First-principles data

r²SCAN predicts that LiAgAu₂Ti₂O₆ (No. 5) (remark: no self-trapped carrier was found) has an E_ST (electron) of 0.00 eV.

r²SCAN gives Y₃BiO₆ (No. 148) an E_ST (electron) of 1.02 eV, an electron polaron level depth (E_CBM − ε_pol) of 2.41 eV and a self-trapping energy E_ST of an electron polaron on a metal or metalloid atom of 1.02 eV.

r²SCAN gives monoclinic LaTaO₄ (No. 14) an E_ST (electron) of 0.51 eV, an electron polaron level depth (E_CBM − ε_pol) of 1.83 eV and a depth of the small electron polaron state localised on tantalum of 1.83 eV.

r²SCAN gives ZnTaSbO₆ (No. 102) an E_ST (electron) of 0.23 eV and an electron polaron level depth (E_CBM − ε_pol) of 1.25 eV.